First-principles data

Within HSE06+D3, MgGeI2Br2 (space group R-3m) is found to have a net magnetization of 0.00 μB per atom.

Within r²SCAN, rhombohedral platinum scandium ruthenium oxide (Pt₁₅Sc₁₆RuO₅₆) (space group R3̄m) (remark: the magnetic order is undecided) is found to have a net magnetization of 0.02 μB per atom.

Na7Sr8Mn8CuH48 (space group Imm2) was studied in r²SCAN (remark: the magnetic order is undecided), where its net magnetization equals 0.11 μB per atom.

Hf4TiN5 (space group R-3m) was studied in r²SCAN, where its net magnetization equals 0.00 μB per atom.

Within r²SCAN, In15SnO24 (space group R-3) is found to have a net magnetization of 0.00 μB per atom.

Within r²SCAN+rVV10, Zr4As3 (space group I-43d) is found to have a net magnetization of 0.00 μB per atom.

Within GGA-PBEsol, tetragonal intermetallic Hf₂Ag (space group I4/mmm) is found to have a net magnetization of 0.00 μB per atom.

tetragonal titanium indium gallium antimonide (TiIn₇Ga₈Sb₁₆) (space group I4̄2m) was studied in r²SCAN+rVV10 (remark: the magnetic order is undecided), where its net magnetization equals 0.03 μB per atom.